Computed values

| Compound | Symmetry | Case | Functional | Result |
|---|---|---|---|---|
| scandium bromide Sc$_2$Br$_3$ | C2/m, #12 | - | hybrid DFT (HSE06) | theoretical least direct gap 1.26 eV |
| Co$_2$Rh intermetallic | P6$_3$/mmc, #194 | (10$\bar{1}$1) facet | DFT (r2SCAN) | surface energy 2.51 J/m² |
| MgAs$_2$O$_6$ | P$\bar{3}$1m, #162 | - | r²SCAN+U | formation energy -1.87 eV per atom |
| platinum oxide Pt$_2$O$_3$ | P$\bar{1}$, #2 | - | DFT (r2SCAN) | formation energy -0.50 eV per atom |
| CoNi3Pt2 | P4/mmm | - | DFT (r2SCAN) | volume 12.3 Å³ per atom |
| rubidium cobalt titanium fluoride RbCo$_5$Ti$_5$F$_{36}$ | P$\bar{1}$, #2 | - | r²SCAN+U | largest atomic moment 3.13 μB; magnetisation 0.00 T; lead of parallel spins over the best other order -46 meV per magnetic atom |
| Lu2VO5 | I-4 | - | r²SCAN+U | formation energy -3.42 eV per atom |
| YCoAl4 | Cmcm | - | DFT (r2SCAN) | volume 17.0 Å³ per atom |
| magnesium molybdenum nitride MgMoN$_2$ | P6$_3$/mmc, #194 | - | derived from r²SCAN and from AFQMC on cohesion (with the RPA's size correction) | cohesive energy by AFQMC per volume 0.573 eV/Å³ |
| Li2BeCl4 | P-42c | - | r²SCAN0 | net magnetic moment 0.00 μB per atom |
| silver copper oxide Ag$_4$Cu$_5$O$_{10}$ | P$\bar{1}$, #2 | double counting: following, bands: r2scan, kelvin: 600 | r²SCAN+DMFT at 600 K | magnetic ions' share of the states at the poorer edge of the gap by DMFT, taken as 0 if there is no gap or a wide band sets it 0.00 % |
| nickel zinc arsenide Ni$_2$ZnAs$_2$ | R3m, #160 | - | r²SCAN+rVV10 | volume 14.7 Å³ per atom |